According to GGA-PBE, the (001) surface plane of molybdenum tetraphosphide (MoP$_{4}$) (C2/c) (8.2 Å film) has a density of states within about 0.2 eV of the Fermi energy of 0.400 states/eV per atom.

According to DFT-LDA, P substituting for S (next to 2 Cd and 2 Hg) in Cd3HgS2Se2 (Pmm2) (1 in 8) (remark: doubtful: it includes the strain energy of another functional's geometry) has an energy of substitution of 1.82 eV.

According to PET-OMat-S (machine-learned potential), Na4Pd3AuPb4 (C222) has a Hill-averaged shear modulus G$_{H}$ of 13.81 GPa, a Young's modulus E in the Hill approximation of 37.39 GPa, an ω$_{max}$(Γ) of the simulation cell of 177.9 cm⁻¹ and a mixing energy relative to NaAuPb and NaPdPb in the Fmmm structure of -1.870 meV atom⁻¹.

At the PET-MAD-S 1.6 (machine-learned potential) level, BeZn$_{2}$S$_{3}$ (P3m1) shows a bulk modulus K of 80 GPa.